DFT results

Calculations on HfSi3C2Ge2 (P3m1) with rev-vdW-DF2 yield a D_calc of 5.935 g cm⁻³, an average nearest-neighbour interatomic distance of 2.168 Å, an a-axis lattice constant of 3.099 Å, a cell parameter along the c axis of 29.07 Å and a mean radius of the first coordination shell around the hafnium site of 2.906 Å.

With MS2, we obtain for Ta4Si3Ge (Pmmm) a DOS near EF (about ±0.2 eV) of 0.405 states/eV per atom.

With PBEsol, we obtain for HfSn3O8 (Pmmm) (biaxial ε∥ = +3%, (010) plane) (remark: without LO-TO splitting) a highest-frequency Γ mode without LO–TO splitting of 729 cm⁻¹.

Calculations on ZnIn (C2/m) with PBEsol yield an isotropic aggregate VP of 3.258 km/s, a transverse elastic wave velocity in the polycrystal of 1.551 km/s and a θD from the mean sound velocity of 191.1 K.